Calculated properties

amorphous SiO2 bearing 4.1 OH per nm², with adsorbed TiF4, coverage 0.69 per nm², intact by r²SCAN+rVV10 (remark: one small patch, and a learned potential made the glass; the surface is metastable, as it has a lower form) -> Bader charge on the adsorbate (net, positive for electron loss) -0.12 e, adsorption-induced change in vacuum level, ΔE_vac 0.89 eV
acetylacetone (enol) adsorbed on bare bixbyite Y2O3(111), coverage 0.52 per nm², intact by r²SCAN+rVV10 (remark: at best metastable, as a reacted form is lower in r2SCAN+rVV10) -> Bader charge on the adsorbate (net, positive for electron loss) -0.28 e, adsorption-induced change in vacuum level, ΔE_vac -0.08 eV
SF6 on the chlorinated (-111) surface of monoclinic HfO2, carrying 2.3 terminal and 6.9 bridging Cl per nm², coverage 0.76 per nm², intact by r²SCAN+rVV10 -> Bader charge on the adsorbate (net, positive for electron loss) -0.02 e, adsorption-induced change in vacuum level, ΔE_vac -0.07 eV
H2O adsorbed on hydroxylated α-Al2O3(0001), with 15.3 bridging OH per nm², coverage 0.73 per nm², intact by r²SCAN+rVV10 -> Bader charge on the adsorbate (net, positive for electron loss) -0.02 e, adsorption-induced change in vacuum level, ΔE_vac 0.23 eV
CH2CHCHCHO/Rh(111) by rev-vdW-DF2 -> Bader charge on the adsorbate (net) -0.39 e, adsorption-induced work function change at a coverage of one adsorbate per 1.01 nm² -0.60 eV, harmonic ν_max of the adsorbate 3097 cm-1
CCHCHC adsorbed on Ir(111) precovered with 5.8 O per nm², 1.03 nm² cell by rev-vdW-DF2 -> Bader charge on the adsorbate (net) -0.59 e, adsorption-induced work function change -0.64 eV, harmonic ν_max of the adsorbate 3086 cm-1
Cl2 adsorbed on Si(100)-(2×1), with one Cl on each dimer atom, coverage 0.85 per nm², intact by r²SCAN+rVV10 (remark: at best metastable, as a reacted form is lower in r2SCAN+rVV10) -> Bader charge on the adsorbate (net, positive for electron loss) 0.00 e, adsorption-induced change in vacuum level, ΔE_vac 0.02 eV
CH4 adsorbed on bare Si0.5Ge0.5(100), with buckled dimers (p(2×2)), coverage 0.82 per nm², intact by r²SCAN+rVV10 (remark: one random arrangement of the alloy) -> Bader charge on the adsorbate (net, positive for electron loss) -0.01 e, adsorption-induced change in vacuum level, ΔE_vac -0.09 eV
Mo(CO)2 adsorbed on Si-terminated tetragonal MoSi2(112) by rev-vdW-DF2 -> Bader charge on the adsorbate (net) -0.05 e, adsorption-induced work function change at a coverage of one adsorbate per 1.24 nm² 0.53 eV, harmonic ν_max of the adsorbate 1962 cm-1
Ru(cyclo[C(CH2)CHCHCHCH])(MeCp) adsorbed on Ru(0001) by rev-vdW-DF2 -> Bader charge on the adsorbate (net) -0.30 e, adsorption-induced work function change at a coverage of one adsorbate per 1.59 nm² -1.28 eV, harmonic ν_max of the adsorbate 3146 cm-1
Pt(MeCp)Me3 adsorbed on amorphous Si3N4 with 4.3 NH2 and 4.3 NH per nm², coverage 0.86 per nm², intact by r²SCAN+rVV10 (remark: one small patch, and a learned potential made the glass; the surface is metastable, as it has a lower form) -> Bader charge on the adsorbate (net, positive for electron loss) -0.03 e, adsorption-induced change in vacuum level, ΔE_vac 0.28 eV
N2H4 adsorbed on Mo(110) precovered with 10.7 O per nm², 1.12 nm² cell by rev-vdW-DF2 (remark: the layer has a lower arrangement that the search missed) -> Bader charge on the adsorbate (net) 0.26 e, adsorption-induced work function change -1.23 eV, harmonic ν_max of the adsorbate 3388 cm-1
surface-bound CCCCC on silicon-terminated TaSi2(10-12) by rev-vdW-DF2 -> Bader charge on the adsorbate (net) -4.43 e, adsorption-induced work function change at a coverage of one adsorbate per 1.53 nm² -0.04 eV, harmonic ν_max of the adsorbate 1355 cm-1
surface-bound CCCC on silicon-terminated CoSi2(111) by rev-vdW-DF2 (remark: the surface itself rearranges) -> Bader charge on the adsorbate (net) -4.23 e, adsorption-induced work function change at a coverage of one adsorbate per 1.12 nm² -0.30 eV, harmonic ν_max of the adsorbate 1208 cm-1
atomically adsorbed hydrogen on Ru-covered RuAl(100) (Al-terminated, initial Ru coverage 22.3 per nm²), 1.07 nm² cell by rev-vdW-DF2 (remark: the surface itself rearranges; the layer rearranges into a lower form than its reference; the layer is metastable) -> Bader charge on the adsorbate (net) -0.26 e, adsorption-induced work function change -0.02 eV, harmonic ν_max of the adsorbate 1344 cm-1
atomic F adsorbed on TiN(111), with a full layer of F in the places of the next N, coverage 1.08 per nm² by r²SCAN+rVV10 (remark: an idealized termination; a bond of the surface opens) -> Bader charge on the adsorbate (net, positive for electron loss) -0.77 e, work function change upon adsorption 0.49 eV, absolute value of the Hirshfeld magnetic moment on the adsorbate 0.00 μB